Simulation summary

Calculations on NaRhS$_{2}$ in #166 with TASK yield a calculated min. direct gap minus E$_{g}$ (TASK mGGA) of 0.11 eV.
Calculations on tetragonal lithium metaborate with TASK yield a calculated min. direct gap minus E$_{g}$ (TASK mGGA) of 0.14 eV.
With TASK, we obtain for K$_{2}$LiLuCl$_{6}$ in #225 a calculated min. direct gap minus E$_{g}$ (TASK mGGA) of 0.00 eV.
With TASK, we obtain for Ca$_{5}$Si$_{2}$N$_{6}$ in #12 a calculated min. direct gap minus E$_{g}$ (TASK mGGA) of 0.15 eV.
With TASK, we obtain for B2O3 in Cc a calculated min. direct gap minus E$_{g}$ (TASK mGGA) of 0.10 eV.
Calculations on KNaBe2F6 in C2/c with TASK yield a calculated min. direct gap minus E$_{g}$ (TASK mGGA) of 0.00 eV.
Calculations on orthorhombic silver sulfate in #70 with TASK yield a calculated min. direct gap minus E$_{g}$ (TASK mGGA) of 0.25 eV.
Calculations on alpha-gallium germanium telluride with TASK yield a calculated min. direct gap minus E$_{g}$ (TASK mGGA) of 0.00 eV.
With TASK, we obtain for Zn$_{2}$SiO$_{4}$ (zinc silicate) in #122 a calculated min. direct gap minus E$_{g}$ (TASK mGGA) of 0.11 eV.